Computed values

| Formula | Symmetry | Case | Theory | Mean density of states in a window of roughly ±0.4 eV centred on EF [states/eV per atom] |
|---|---|---|---|---|
| HfMo₅CN₅ | P3m1 | - | DFT-PBEsol | 0.397 |
| Hf3Co4Ni2Si6 | F222 | +1% biaxial strain in the (001) plane, other dimensions held | DFT-PBE | 0.642 |
| TaW2MoS8 | P-6m2 | - | DFT-PBE | 0.172 |
| Sn₅Cu₃O₈ | P4mm | - | rev-vdW-DF2 | 0.277 |